DFT results

W2Se3Te [C2/m] / vdW-DF-cx (remark: doubtful: it includes the strain energy of another functional's geometry) / heat of formation: -0.36 eV atom⁻¹
Ni3Pt(001) [C2/c], 3.7 Å film / PBE / magnetization M: 0.68 μB per atom
Lu6NbO14Ta [C2/m] / PBE / mean nearest-neighbour (NN) distance of niobium for a coordination number of 6: 1.969 Å / mean nearest-neighbour (NN) distance of tantalum for a coordination number of 6: 1.974 Å
MgO6Si2Zn [R3] / HSE06 / calculated band gap Eg: 6.25 eV
HO5PZn2 [P-1] / revTPSS (remark: doubtful: it includes the strain energy of another functional's geometry) / heat of formation: -1.68 eV atom⁻¹
KMnS2 [C2/c] / PET-OMat-S (machine-learned potential) / cell volume per atom: 24.6 Å^3/atom
O4VY [I41/amd], titanium-for-vanadium substitution (Ti(V)), 1 in 6 / r2SCAN / net spin magnetization integrated over the cell: 1 μB / max. atomic spin moment ms: 0.174 μB
YbBiSb [Amm2] / PBE / heat of formation: -0.57 eV atom⁻¹